First-principles data

Compound & Theory & Remark & d$_{TS}$(C-H), breaking bond [Å] & r(H···O) of the newly forming bond in the transition structure [Å] & Magnitude of the imaginary frequency at the transition state in the rigid-slab approximation [1/cm] & Transition-state net Bader charge of the adsorbate [e] & E$_{ZPE}$(TS) − E$_{ZPE}$(IS) [eV] \\
\hline
cyclo[CCHCH$_2$CHCHCHCHCH]_ad + O_ad → cyclo[CCCH$_2$CHCHCHCHCH]_ad + OH_ad on the (100) surface of Rh & rev-vdW-DF2 & - & 1.43 & 1.20 & 1447 & -0.95 & -0.10 \\
the reaction cyclo[CCHCHCH(O)CHCH]* + O* → cyclo[CCCHCH(O)CHCH]* + OH* on Ir(100) & rev-vdW-DF2 & the barrier may be too low, as DFT didn't follow the whole path & 1.54 & 1.11 & 601 & -1.35 & -0.12 \\